Computed values

At the r2SCAN+rVV10 level, CsEuSiS4 [P212121] (at 300 K) shows a frequency below which heat is carried (50%) of 30 cm-1 and a frequency below which heat is carried (90%) of 57 cm-1.